## hexagonal InGaO3, Be_Ga center, site fraction 1/6
HSE06 results
calculated HOMO-LUMO gap: 0.416 eV
largest atomic spin magnetic moment: 0.405 μB

## Ge3Si4 (R-3m)
SOGGA11 results
calculated HOMO-LUMO gap: 0.000 eV

## tetragonal PdS, Bi_Pd center (site 3 of 3), site fraction 1/16
rVV10 results
calculated HOMO-LUMO gap: 0.000 eV

## SnSi2Ge3 (Pmm2, orthorhombic), neutral V_Si center (next to 2 Si and 2 Sn), 24-atom host supercell
r²SCAN results
calculated HOMO-LUMO gap: 0.000 eV